Relaxed structures from a DFT study of Ga on Al's site near the interface of Al2O3 on Al0.25Ga0.75N(0001)

They can include metastable forms and reference structures, such as a clean host or a free molecule. Learned potentials proposed many of the starting structures, and made any amorphous part.

A periodic cell (Al70Ga57H4N75O79), relaxed in r2SCAN:
285
Lattice="11.4785 0 0 -0.4415 11.47 0 -0.3357 -0.4538 23.5157" pbc="T T T"
N 3.489 0.887 0.019
N 5.577 3.175 0.05
N 2.529 4.001 0.125
N 10.95 4.797 0.118
N 7.846 5.495 0.104
N 0.803 10.094 0.068
N 0.353 1.684 0.199
N 8.719 2.393 0.156
N 4.707 6.291 0.208
N 6.915 8.598 0.192
N 6.532 0.164 0.323
N 1.734 7.082 0.282
N 10.047 7.846 0.336
N 3.945 9.331 0.26
N 9.111 10.92 0.334
Al 5.171 1.458 0.733
Ga 2.179 2.18 0.726
Ga 7.344 3.705 0.699
Ga 10.472 3.006 0.75
Ga 4.323 4.462 0.771
Ga 1.222 5.255 0.81
Ga 9.586 6.006 0.823
Ga 6.527 6.774 0.789
Ga 2.564 10.627 0.765
Ga 10.954 11.34 0.809
Al 8.28 0.715 0.887
Al 3.483 7.576 0.851
Ga 0.359 8.357 0.861
Ga 8.665 9.091 0.903
Al 5.66 9.839 0.867
N 5.167 1.392 2.678
N 2.149 2.168 2.702
N 10.512 2.97 2.706
N 7.395 3.725 2.694
N 4.312 4.49 2.731
N 6.519 6.798 2.741
N 3.394 7.559 2.738
N 2.549 10.669 2.727
N 8.236 0.682 2.765
N 1.236 5.304 2.762
N 9.611 6.014 2.772
N 0.393 8.307 2.8
N 8.721 9.089 2.82
N 5.656 9.893 2.753
N 10.945 11.371 2.753
Al 6.498 0.183 3.346
Al 3.439 0.932 3.341
Ga 5.634 3.192 3.325
Ga 2.545 3.975 3.346
Ga 0.362 1.698 3.356
Ga 8.733 2.474 3.358
Ga 10.948 4.744 3.385
Ga 7.829 5.502 3.362
Ga 4.748 6.282 3.357
Al 1.68 7.044 3.381
Ga 10.067 7.808 3.388
Ga 6.948 8.58 3.41
Ga 3.865 9.364 3.353
Ga 0.806 10.117 3.401
Ga 9.16 10.891 3.396
N 6.519 0.177 5.246
N 3.403 0.895 5.258
N 0.311 1.721 5.315
N 8.783 2.475 5.317
N 5.644 3.213 5.283
N 2.542 3.975 5.3
N 10.927 4.703 5.345
N 7.81 5.543 5.315
N 4.794 6.313 5.314
N 1.664 7.034 5.278
N 10.034 7.837 5.338
N 3.838 9.386 5.304
N 0.825 10.126 5.347
N 9.171 10.837 5.349
N 6.988 8.56 5.361
Ga 8.284 0.679 5.929
Ga 5.174 1.428 5.905
Ga 2.097 2.19 5.947
Ga 7.415 3.731 5.92
Ga 4.319 4.505 5.893
Ga 9.605 6.024 5.923
Al 6.529 6.804 5.913
Ga 3.428 7.58 5.919
Ga 0.347 8.325 5.94
Al 8.734 9.085 5.934
Ga 5.632 9.867 5.918
Al 2.55 10.631 5.928
Ga 11.388 -0.083 5.963
Al 10.504 2.956 5.951
Ga 1.222 5.253 5.954
N 4.272 4.494 7.834
N 6.535 6.806 7.8
N 8.755 9.096 7.83
N 2.569 10.605 7.829
N -0.057 -0.052 7.922
N 8.287 0.704 7.888
N 5.162 1.444 7.856
N 2.059 2.226 7.926
N 10.5 2.902 7.862
N 7.441 3.697 7.874
N 1.253 5.224 7.929
N 9.619 6.01 7.866
N 3.434 7.622 7.871
N 0.349 8.314 7.889
N 5.586 9.873 7.866
Ga 5.63 3.234 8.441
Ga 4.76 6.298 8.416
Ga 6.964 8.616 8.444
Ga 6.504 0.191 8.504
Ga 3.397 0.92 8.513
Al 0.333 1.687 8.545
Al 8.751 2.446 8.466
Al 2.575 3.968 8.481
Ga 10.909 4.718 8.508
Ga 7.842 5.522 8.47
Ga 1.681 7.051 8.509
Ga 10.059 7.791 8.509
Al 3.858 9.377 8.474
Ga 0.809 10.094 8.538
Ga 9.196 10.882 8.503
N 4.77 6.278 10.335
N 8.78 2.463 10.351
N 5.607 3.269 10.378
N 2.657 3.978 10.391
N 7.815 5.534 10.419
N 6.94 8.695 10.378
N 3.858 9.413 10.37
N 9.216 10.881 10.45
N 6.463 0.203 10.466
N 3.37 0.888 10.484
N 0.306 1.68 10.495
N 10.879 4.694 10.48
N 1.696 7.028 10.483
N 10.064 7.757 10.456
N 0.852 10.044 10.504
Ga 7.409 3.713 10.919
Ga 1.239 5.199 10.89
Ga 5.127 1.512 11.031
Al 10.462 2.928 11.047
Al 4.387 4.561 10.986
Ga 6.506 6.862 10.962
Ga 3.498 7.596 10.976
Ga 8.749 9.105 11.004
Al 5.598 9.905 10.992
Ga 8.282 0.681 11.068
Ga 2.087 2.228 11.067
Ga 0.342 8.255 11.146
Al 2.555 10.597 11.113
Ga -0.058 -0.186 11.187
Ga 9.543 6.007 11.176
H 8.312 0.684 12.602
O 4.75 4.764 12.745
O 1.172 4.99 12.72
O 6.603 7.337 12.729
O 5.342 9.902 12.732
O 7.343 3.363 12.752
O 3.878 7.475 12.78
O 9.07 8.956 12.826
O 4.739 2.022 12.851
O 10.412 2.973 12.872
O 2.594 10.779 12.908
O 1.874 2.423 12.987
O 9.008 6.102 13.008
O 0.238 7.874 13.048
O -0.243 10.724 12.991
Al 5.697 3.388 13.625
Al 8.161 7.64 13.559
Al 8.767 2.846 13.748
Al 0.519 3.565 13.67
Al 5.326 8.287 13.699
Al 3.994 6.027 13.802
Al 0.842 6.372 13.783
Al 4.172 10.732 13.833
Al 10.578 9.187 13.95
Al 3.322 2.169 13.986
Al 1.147 11.154 14.185
O 8.695 1.276 14.624
O -0.358 5.343 14.592
O 2.411 6.17 14.652
O 5.554 0.395 14.817
O 4.145 3.549 14.835
Al 9.339 5.696 14.795
O 6.97 8.557 14.758
O 5.106 6.768 14.921
O 4.247 9.302 14.867
O 3.105 0.689 14.992
O 9.609 7.595 14.985
O 0.446 0.801 15.057
O 6.688 2.909 15.085
O 9.032 3.946 15.054
O 0.756 9.649 15.121
O 9.48 10.189 15.12
Al 10.174 0.442 15.257
Al 7.051 1.085 15.438
O 0.872 3.352 15.401
O 7.529 5.846 15.523
Al 8.006 9.542 15.848
Al 6.515 7.229 16.014
Al 7.5 4.133 16.182
Al -0.107 4.739 16.329
Al 4.518 0.755 16.352
Al 2.359 6.355 16.42
O 7.272 11.01 16.417
Al 0.56 1.927 16.551
Al 4.35 3.868 16.579
Al 4.035 9.031 16.558
O 2.52 8.103 16.735
O 10.317 1.276 16.781
O 9.753 5.688 16.814
Al 0.996 9.116 16.773
O 0.74 6.149 16.869
Al 9.656 7.471 16.905
O 6.153 1.343 17.039
O 7.994 8.165 16.981
O 3.815 2.27 17.116
O 5.928 4.423 17.223
O 5.315 7.948 17.223
O 3.265 5.116 17.287
O 10.812 8.781 17.296
O 3.954 10.663 17.298
O -0.202 3.408 17.547
O 8.494 3.695 17.662
Al 7.163 0.295 17.938
O 1.521 1.321 17.987
Al 9.616 2.38 17.951
O 1.571 9.808 18.364
Al 9.081 5.246 18.549
O 8.49 1.107 18.658
Al 3.259 2.231 18.794
O 9.731 7.12 18.858
Al 5.064 7.583 18.944
Al 5.877 4.544 19.048
Al 10.274 9.203 18.972
Al 1.521 -0.084 19.1
O 5.897 10.714 19.093
O 2.103 3.592 19.201
Al 2.916 5.223 19.238
O 8.68 10.016 19.214
Al 4.082 10.573 19.216
O -0.631 10.918 19.177
Al 0.278 3.363 19.333
O 4.637 5.921 19.3
O 3.74 8.733 19.265
O 1.681 6.567 19.352
O 3.397 0.529 19.472
O 10.571 2.052 19.474
O 4.781 3.177 19.512
O 10.646 4.843 19.491
O 7.517 5.135 19.537
Al 1.942 8.368 19.527
Al 9.851 0.387 19.565
Al -0.183 6.574 19.692
Al 7.102 9.611 19.727
O 6.483 8.022 19.812
O 0.116 8.43 19.956
O 1.578 -0.34 21.022
O 6.705 1.982 21.224
O 0.55 3.518 21.218
O 3.015 5.049 21.174
O 3.979 10.532 21.196
O 9.297 0.518 21.293
O 2.043 8.589 21.349
O 3.401 2.205 21.435
Al 5.213 2.838 21.404
O 5.729 4.654 21.405
O 8.984 3.698 21.453
O 10.818 6.282 21.46
O 7.218 9.695 21.5
Al 3.178 0.378 21.551
Ga 7.596 5.035 21.56
O 8.032 6.913 21.605
O 4.812 7.558 21.603
O 10.027 9.207 21.63
Al 0.471 9.523 21.631
Al 10.603 4.456 21.715
Al 8.327 2.012 21.77
Al 2.236 3.555 21.758
Al 6.612 8.009 21.759
Al 4.441 5.816 21.853
Al 3.663 8.924 21.909
Al 9.646 7.47 22.023
Al 8.741 10.391 22.031
H 0.012 1.207 22.693
H 6.226 -0.309 22.812
H 1.362 6.65 22.777

A periodic cell (Al70Ga57H4N75O79, charge +1, net moment 1 μB), relaxed in r2SCAN:
285
Lattice="11.4785 0 0 -0.4415 11.47 0 -0.3357 -0.4538 23.5157" pbc="T T T"
N 3.502 0.896 0.02
N 2.538 4.002 0.12
N 10.945 4.792 0.102
N 7.845 5.496 0.108
N 0.8 10.098 0.059
N 0.365 1.683 0.197
N 8.724 2.392 0.175
N 4.702 6.296 0.212
N 6.918 8.59 0.189
N 3.948 9.336 0.249
N 6.537 0.149 0.337
N 1.734 7.084 0.274
N 10.046 7.851 0.323
N 9.112 10.923 0.333
N 5.611 3.165 0.466
Ga 2.184 2.18 0.74
Al 5.158 1.363 0.82
Ga 10.49 3.002 0.754
Ga 7.443 3.733 0.785
Ga 4.27 4.522 0.832
Ga 1.211 5.259 0.803
Ga 9.596 6.017 0.819
Ga 6.53 6.776 0.801
Ga 2.557 10.621 0.761
Ga 10.955 11.34 0.812
Al 8.284 0.708 0.906
Al 3.477 7.589 0.851
Ga 0.357 8.36 0.854
Ga 8.667 9.091 0.904
Al 5.665 9.822 0.874
N 5.167 1.368 2.729
N 2.156 2.168 2.707
N 10.518 2.968 2.706
N 7.416 3.728 2.747
N 6.521 6.795 2.746
N 3.396 7.561 2.735
N 2.549 10.669 2.721
N 8.239 0.679 2.777
N 4.308 4.496 2.769
N 1.237 5.302 2.753
N 9.615 6.015 2.766
N 0.394 8.307 2.792
N 8.724 9.088 2.817
N 5.66 9.886 2.756
N 10.948 11.371 2.751
Ga 5.639 3.188 3.349
Al 6.512 0.166 3.376
Al 3.429 0.923 3.368
Ga 0.365 1.694 3.364
Ga 8.753 2.461 3.387
Ga 2.532 3.973 3.367
Ga 10.95 4.745 3.39
Ga 7.84 5.517 3.388
Ga 4.751 6.298 3.379
Al 1.68 7.045 3.38
Ga 10.072 7.809 3.391
Ga 6.954 8.579 3.419
Ga 3.865 9.366 3.36
Ga 0.806 10.113 3.403
Ga 9.167 10.885 3.404
N 6.526 0.172 5.262
N 3.402 0.893 5.271
N 0.314 1.72 5.316
N 8.79 2.471 5.332
N 5.647 3.211 5.295
N 2.542 3.974 5.308
N 10.929 4.704 5.344
N 7.815 5.546 5.328
N 4.797 6.316 5.323
N 1.665 7.033 5.273
N 10.037 7.837 5.336
N 3.84 9.386 5.305
N 0.827 10.125 5.344
N 6.992 8.56 5.363
N 9.175 10.835 5.351
Ga 8.291 0.673 5.943
Ga 5.177 1.424 5.917
Ga 7.42 3.731 5.93
Ga 4.32 4.506 5.902
Ga 9.613 6.026 5.933
Al 6.533 6.807 5.924
Ga 3.426 7.581 5.925
Ga 0.349 8.325 5.943
Al 8.738 9.083 5.94
Ga 5.634 9.861 5.93
Al 2.55 10.628 5.937
Ga -0.087 -0.085 5.968
Ga 2.097 2.189 5.96
Al 10.511 2.957 5.961
Ga 1.223 5.256 5.961
N 4.275 4.495 7.836
N 6.538 6.808 7.804
N 8.758 9.097 7.832
N 2.57 10.604 7.831
N -0.054 -0.052 7.922
N 8.292 0.703 7.894
N 5.165 1.443 7.86
N 2.062 2.227 7.929
N 10.506 2.904 7.865
N 7.447 3.698 7.877
N 1.256 5.226 7.93
N 9.625 6.012 7.869
N 3.434 7.623 7.87
N 0.352 8.315 7.887
N 5.589 9.872 7.87
Ga 5.634 3.234 8.441
Ga 4.762 6.301 8.416
Ga 6.968 8.617 8.449
Ga 6.508 0.189 8.508
Ga 3.4 0.919 8.514
Al 0.335 1.686 8.548
Al 8.756 2.446 8.469
Al 2.578 3.969 8.482
Ga 10.913 4.72 8.511
Ga 7.846 5.524 8.472
Ga 1.682 7.053 8.512
Ga 10.063 7.794 8.511
Al 3.859 9.376 8.476
Ga 0.81 10.094 8.54
Ga 9.2 10.882 8.508
N 8.786 2.465 10.35
N 4.771 6.282 10.33
N 5.612 3.27 10.374
N 2.66 3.979 10.39
N 7.818 5.538 10.417
N 6.943 8.696 10.38
N 3.859 9.412 10.368
N 6.468 0.203 10.467
N 3.374 0.888 10.48
N 0.309 1.68 10.493
N 10.884 4.698 10.48
N 1.697 7.03 10.482
N 10.067 7.763 10.455
N 0.851 10.046 10.501
N 9.218 10.884 10.452
Ga 7.415 3.716 10.909
Ga 1.243 5.201 10.888
Ga 5.132 1.512 11.021
Al 10.468 2.93 11.04
Al 4.392 4.565 10.975
Ga 6.506 6.862 10.959
Ga 3.498 7.597 10.975
Ga 8.751 9.107 11.003
Al 5.599 9.905 10.989
Ga 8.285 0.684 11.068
Ga 2.09 2.227 11.057
Ga 0.344 8.26 11.143
Al 2.555 10.596 11.104
Ga -0.058 -0.184 11.187
Ga 9.548 6.013 11.166
H 8.316 0.696 12.602
O 7.356 3.372 12.742
O 4.768 4.776 12.727
O 1.182 4.994 12.72
O 6.592 7.335 12.727
O 5.336 9.899 12.727
O 4.749 2.023 12.839
O 3.868 7.471 12.779
O 9.062 8.96 12.826
O 10.425 2.978 12.866
O 2.585 10.772 12.895
O 1.875 2.421 12.981
O 9.017 6.119 12.995
O 0.241 7.883 13.044
O -0.25 10.726 12.993
Al 5.705 3.397 13.595
Al 8.148 7.644 13.551
Al 8.783 2.851 13.728
Al 0.531 3.564 13.656
Al 5.314 8.288 13.69
Al 3.995 6.02 13.797
Al 0.852 6.383 13.772
Al 4.162 10.733 13.817
Al 10.569 9.183 13.946
Al 3.33 2.168 13.962
Al 1.144 11.15 14.173
O 8.701 1.29 14.62
O -0.347 5.37 14.597
O 2.411 6.177 14.657
O 5.567 0.389 14.797
O 4.133 3.574 14.79
Al 9.355 5.717 14.766
O 6.962 8.567 14.751
O 5.1 6.769 14.92
O 4.232 9.306 14.858
O 3.117 0.677 14.961
O 9.048 3.96 15.032
O 9.625 7.611 14.982
O 0.443 0.802 15.059
O 6.686 2.918 15.066
O 0.759 9.656 15.126
O 9.476 10.191 15.121
Al 10.168 0.44 15.251
Al 7.054 1.098 15.418
O 0.856 3.358 15.396
O 7.553 5.876 15.472
Al 7.998 9.549 15.84
Al 6.513 7.234 15.995
Al 7.523 4.158 16.122
Al 4.528 0.744 16.308
Al -0.115 4.748 16.323
Al 2.35 6.361 16.419
O 7.274 11.023 16.41
Al 0.53 1.935 16.526
Al 4.345 3.884 16.521
Al 4.026 9.035 16.544
O 10.302 1.273 16.785
O 9.749 5.7 16.818
O 2.511 8.108 16.752
Al 0.992 9.133 16.778
O 0.744 6.133 16.903
Al 9.657 7.486 16.889
O 6.142 1.352 17.022
O 3.795 2.272 17.019
O 7.993 8.17 16.975
O 5.929 4.497 17.106
O 5.315 7.965 17.213
O 3.265 5.11 17.277
O 10.812 8.791 17.309
O 3.942 10.673 17.287
O -0.215 3.411 17.544
O 8.473 3.712 17.643
Al 7.155 0.305 17.919
Al 9.598 2.392 17.944
O 1.519 1.315 17.969
O 1.572 9.829 18.375
Al 9.074 5.263 18.536
Al 3.111 2.187 18.62
O 8.46 1.135 18.669
Al 5.89 4.636 18.884
O 9.725 7.129 18.868
Al 5.062 7.613 18.932
Al 10.257 9.203 18.983
Al 1.501 -0.086 19.124
O 5.885 10.74 19.089
O 2.095 3.581 19.181
Al 2.919 5.224 19.207
O 8.664 10.037 19.21
Al 4.067 10.592 19.196
O -0.645 10.925 19.207
O 4.804 3.239 19.312
Al 0.259 3.374 19.331
O 4.647 5.942 19.269
O 3.737 8.75 19.268
O 1.684 6.568 19.358
O 3.398 0.582 19.468
O 10.563 2.055 19.47
O 10.625 4.841 19.504
O 7.489 5.148 19.516
Al 1.942 8.373 19.523
Al 9.825 0.398 19.565
Al -0.184 6.58 19.69
Al 7.087 9.634 19.73
O 6.478 8.039 19.81
O 0.117 8.438 19.958
O 1.598 -0.31 21.03
Al 5.187 2.879 21.003
O 3.028 5.043 21.14
O 0.563 3.521 21.212
O 3.983 10.547 21.181
O 9.245 0.532 21.292
O 2.045 8.605 21.344
O 6.605 1.987 21.361
O 8.948 3.687 21.443
O 3.525 2.257 21.473
O 5.69 4.593 21.452
O 10.812 6.282 21.457
O 7.205 9.7 21.505
Al 3.215 0.402 21.553
Ga 7.566 5.025 21.56
O 8.017 6.896 21.599
O 4.81 7.547 21.601
O 10.014 9.212 21.618
Al 0.472 9.535 21.625
Al 10.59 4.452 21.694
Al 8.285 2.014 21.799
Al 2.256 3.566 21.755
Al 6.608 8.009 21.753
Al 4.435 5.807 21.859
Al 3.668 8.931 21.895
Al 9.637 7.47 22.01
Al 8.73 10.396 22.031
H 0.029 1.208 22.691
H 6.213 -0.309 22.826
H 1.358 6.656 22.768

A periodic cell (Al70Ga57H4N75O79, charge +1, net moment 1 μB), relaxed in HSE06:
285
Lattice="11.4785 0 0 -0.4415 11.47 0 -0.3357 -0.4538 23.5157" pbc="T T T"
N 3.478 0.899 0.017
N 5.563 3.186 0.055
N 2.524 4.01 0.117
N 10.938 4.808 0.128
N 0.793 10.108 0.07
N 0.342 1.699 0.209
N 8.71 2.408 0.16
N 4.691 6.308 0.238
N 6.905 8.612 0.208
N 6.524 0.18 0.324
N 1.717 7.095 0.289
N 10.038 7.861 0.345
N 3.933 9.342 0.26
N 9.106 10.93 0.333
N 7.82 5.517 0.468
Al 5.152 1.464 0.739
Ga 2.172 2.191 0.731
Ga 7.309 3.648 0.743
Ga 10.467 3.015 0.773
Ga 4.306 4.472 0.788
Ga 1.226 5.263 0.816
Ga 2.555 10.642 0.768
Ga 10.948 11.354 0.819
Al 8.274 0.718 0.893
Ga 9.653 6.044 0.891
Ga 6.452 6.85 0.875
Al 3.459 7.595 0.867
Ga 0.356 8.381 0.872
Ga 8.657 9.111 0.922
Al 5.643 9.862 0.876
N 5.159 1.407 2.68
N 2.142 2.182 2.703
N 10.504 2.984 2.717
N 7.385 3.733 2.72
N 4.304 4.504 2.741
N 3.381 7.575 2.749
N 2.54 10.682 2.726
N 8.231 0.695 2.767
N 1.23 5.314 2.764
N 9.617 6.032 2.817
N 6.497 6.826 2.8
N 0.382 8.323 2.806
N 8.713 9.102 2.831
N 5.647 9.907 2.758
N 10.937 11.383 2.757
Al 3.43 0.943 3.347
Ga 5.615 3.202 3.345
Al 6.49 0.198 3.352
Ga 0.357 1.707 3.365
Ga 8.732 2.479 3.378
Ga 2.537 3.984 3.359
Ga 10.952 4.75 3.413
Ga 7.821 5.52 3.387
Ga 4.721 6.295 3.388
Al 1.668 7.057 3.391
Ga 10.064 7.835 3.419
Ga 6.941 8.612 3.443
Ga 3.854 9.382 3.363
Ga 0.801 10.132 3.411
Ga 9.155 10.904 3.409
N 6.515 0.189 5.248
N 3.397 0.906 5.259
N 0.306 1.73 5.317
N 8.778 2.485 5.325
N 5.636 3.223 5.292
N 2.536 3.985 5.305
N 7.805 5.554 5.328
N 4.782 6.323 5.331
N 1.656 7.044 5.284
N 3.833 9.397 5.308
N 10.924 4.714 5.358
N 10.029 7.852 5.356
N 6.982 8.578 5.379
N 0.819 10.137 5.35
N 9.166 10.849 5.354
Ga 8.279 0.687 5.937
Ga 5.168 1.436 5.911
Ga 7.408 3.741 5.93
Ga 4.31 4.513 5.906
Ga 9.6 6.036 5.937
Al 6.522 6.817 5.924
Ga 3.419 7.594 5.931
Ga 5.622 9.882 5.93
Al 2.545 10.642 5.933
Ga 11.384 -0.072 5.972
Ga 2.09 2.2 5.953
Al 10.501 2.964 5.96
Ga 1.22 5.263 5.966
Ga 0.345 8.339 5.953
Al 8.729 9.099 5.953
N 4.268 4.501 7.839
N 6.531 6.814 7.806
N 8.751 9.108 7.841
N 2.564 10.613 7.829
N -0.06 -0.045 7.924
N 8.283 0.712 7.889
N 5.159 1.45 7.857
N 2.056 2.233 7.924
N 10.499 2.911 7.863
N 7.436 3.707 7.875
N 1.251 5.233 7.934
N 9.618 6.019 7.872
N 3.43 7.63 7.877
N 0.348 8.322 7.894
N 5.582 9.884 7.871
Ga 5.625 3.24 8.441
Ga 4.756 6.305 8.42
Ga 6.959 8.625 8.447
Ga 6.501 0.198 8.508
Ga 3.393 0.926 8.51
Al 0.33 1.693 8.545
Al 8.749 2.456 8.462
Al 2.571 3.974 8.482
Ga 10.907 4.724 8.51
Ga 7.839 5.531 8.471
Ga 1.678 7.06 8.515
Ga 10.057 7.801 8.512
Al 3.854 9.386 8.475
Ga 0.808 10.102 8.542
Ga 9.194 10.895 8.51
N 8.781 2.477 10.339
N 4.769 6.281 10.336
N 5.604 3.271 10.373
N 2.655 3.98 10.388
N 7.812 5.541 10.415
N 6.939 8.7 10.378
N 3.856 9.417 10.369
N 6.468 0.208 10.467
N 3.368 0.891 10.473
N 0.305 1.682 10.49
N 10.88 4.703 10.477
N 1.697 7.032 10.484
N 10.064 7.766 10.454
N 0.85 10.048 10.504
N 9.215 10.89 10.455
Ga 7.406 3.72 10.906
Ga 1.24 5.201 10.885
Ga 5.126 1.511 11.013
Al 10.463 2.934 11.034
Al 4.385 4.562 10.98
Ga 6.504 6.867 10.958
Ga 3.498 7.601 10.972
Ga 8.748 9.112 11
Al 5.596 9.91 10.988
Ga 8.285 0.698 11.056
Ga 2.086 2.229 11.055
Ga 0.343 8.258 11.143
Al 2.554 10.603 11.106
Ga -0.057 -0.181 11.186
Ga 9.542 6.014 11.163
H 8.334 0.752 12.597
O 7.337 3.356 12.731
O 4.748 4.756 12.745
O 1.186 4.981 12.713
O 6.605 7.342 12.724
O 5.337 9.904 12.728
O 4.743 1.996 12.831
O 3.885 7.478 12.773
O 9.073 8.961 12.821
O 10.419 2.966 12.858
O 2.594 10.784 12.901
O 1.874 2.407 12.976
O 9.014 6.117 12.995
O 0.246 7.869 13.043
O -0.239 10.721 12.992
Al 8.164 7.645 13.546
Al 5.691 3.361 13.596
Al 8.764 2.822 13.716
Al 0.525 3.555 13.652
Al 5.33 8.292 13.688
Al 4.008 6.036 13.788
Al 0.857 6.367 13.768
Al 4.167 10.728 13.828
Al 10.581 9.181 13.938
Al 3.325 2.126 13.954
Al 1.148 11.137 14.182
O 8.71 1.271 14.632
O -0.343 5.34 14.574
O 2.425 6.166 14.647
O 6.977 8.559 14.747
O 5.557 0.382 14.815
O 4.13 3.5 14.804
Al 9.354 5.697 14.764
O 5.111 6.776 14.916
O 4.25 9.299 14.863
O 3.116 0.664 14.986
O 6.692 2.881 15.047
O 9.019 3.952 14.999
O 9.618 7.601 14.97
O 0.462 0.789 15.069
O 0.766 9.637 15.122
O 9.493 10.186 15.116
Al 10.189 0.435 15.255
Al 7.056 1.072 15.426
O 0.863 3.341 15.391
O 7.541 5.853 15.525
Al 8.016 9.542 15.826
Al 6.524 7.236 15.995
Al 7.505 4.121 16.108
Al 4.527 0.738 16.342
Al -0.079 4.73 16.299
Al 2.37 6.348 16.412
O 7.277 11.001 16.404
Al 0.564 1.921 16.549
Al 4.301 3.834 16.524
Al 4.046 9.023 16.549
O 2.532 8.094 16.744
O 10.337 1.259 16.787
O 9.781 5.69 16.753
Al 1.008 9.106 16.768
O 0.758 6.132 16.869
Al 9.663 7.48 16.867
O 6.157 1.326 17.031
O 8.006 8.174 16.967
O 3.811 2.248 17.12
O 5.894 4.389 17.108
O 5.33 7.949 17.226
O 3.261 5.09 17.283
O 10.823 8.775 17.294
O 3.958 10.65 17.303
O -0.198 3.409 17.541
O 8.506 3.684 17.596
Al 7.163 0.27 17.922
Al 9.614 2.367 17.929
O 1.521 1.339 18.017
Al 9.13 5.241 18.418
O 1.565 9.801 18.37
O 8.486 1.095 18.642
Al 3.223 2.22 18.782
O 9.721 7.081 18.816
Al 5.814 4.541 18.868
Al 5.071 7.588 18.943
Al 10.292 9.228 18.951
Al 1.525 -0.088 19.109
O 5.908 10.686 19.091
O 2.096 3.592 19.233
Al 2.921 5.217 19.242
O 8.691 10.007 19.237
Al 4.082 10.564 19.212
O -0.634 10.936 19.184
Al 0.262 3.368 19.329
O 7.467 5.165 19.315
O 4.65 5.917 19.269
O 3.74 8.723 19.282
O 1.674 6.554 19.369
O 3.399 0.526 19.476
O 10.536 2.073 19.482
O 4.782 3.226 19.514
O 10.617 4.837 19.474
Al 1.934 8.36 19.528
Al 9.838 0.396 19.567
Al -0.203 6.57 19.672
Al 7.113 9.585 19.731
O 6.493 7.991 19.839
O 0.096 8.421 19.949
O 1.579 -0.342 21.023
Ga 7.603 5.056 21.146
O 6.704 2.032 21.205
O 0.534 3.548 21.222
O 3.07 5.036 21.18
O 3.975 10.531 21.197
O 9.27 0.528 21.297
O 2.027 8.587 21.349
O 3.412 2.212 21.428
Al 5.211 2.875 21.395
O 10.781 6.283 21.444
Al 3.18 0.381 21.547
O 8.917 3.779 21.487
O 5.817 4.7 21.517
O 7.234 9.657 21.507
O 4.804 7.559 21.618
O 10.014 9.188 21.645
Al 0.464 9.525 21.635
Al 2.237 3.561 21.743
Al 10.591 4.48 21.732
O 7.989 6.805 21.684
Al 8.304 2.024 21.784
Al 6.593 7.995 21.784
Al 4.462 5.824 21.894
Al 3.648 8.928 21.906
Al 9.626 7.459 22.039
Al 8.74 10.391 22.03
H 0 1.222 22.705
H 6.21 -0.3 22.816
H 1.357 6.672 22.786
